DFT results

According to r2SCAN+rVV10, the etch step *SbH + HF(g) → F (on 1 Ga) + *SbH-H (HF splitting its H-F bond; once the site has reacted with 1 HF) on bare GaSb(110) (1.58 nm² cell) has a Sb-H distance at the transition state (a bond that the reaction forms) of 1.85 Å, a fluorine–hydrogen separation in the transition state for the bond that breaks of 1.46 Å and a transition-state imaginary frequency ν‡ (lower limit) of 622 cm^-1.